First-principles data

PET-OMAD-S (machine-learned potential) gives cubic TiPtSi (titanium platinum silicide) (space group No. 216) a Voigt-Reuss-Hill Poisson ratio ν_VRH of 0.331, a longitudinal sound velocity vl (polycrystalline) of 5.470 km s⁻¹, a transverse elastic wave velocity in the polycrystal of 2.749 km s⁻¹ and a θD^el of 359.8 K.